Simulation summary

## SnRuVTi [F-43m], (110) face, thickness t = 4.4 Å
HSE06 results
DOS within ~0.2 eV of EF: 0.227 states/eV per atom
near-EF spin polarization: 60.54 %
maximum site-projected spin moment: 2.532 μB

## Pd8NbTi2 [C2/m], (001) face, thickness t = 18.0 Å
optB88-vdW results
DOS within ~0.2 eV of EF: 0.603 states/eV per atom

## In2MgSr3 [P4/mmm]
N12 results
remark: doubtful
DOS within ~0.2 eV of EF: 0.713 states/eV per atom

## Ir3Se2Te4 [C2/m], (110) face, thickness t = 3.9 Å
LDA results
DOS within ~0.2 eV of EF: 0.703 states/eV per atom

## CuRh3 [R-3m], (11-20) face, thickness t = 4.0 Å
r²SCAN+SOC results
DOS within ~0.2 eV of EF: 1.654 states/eV per atom

## Sn5Mg2 [P4/mbm], (101) face, thickness t = 7.7 Å
HSE06 results
DOS within ~0.2 eV of EF: 0.368 states/eV per atom

## Pd2SrP4, (100) thin film, about 10 Å thick, orientation given in the ordered crystal's axes, with arsenic in place of the outermost phosphorus
HSE06 results
DOS within ~0.2 eV of EF: 0.083 states/eV per atom

## Ag4Al5 [I4/mmm], (100) surface, 17.1 Å film
HSE06 results
remark: doubtful
DOS within ~0.2 eV of EF: 0.303 states/eV per atom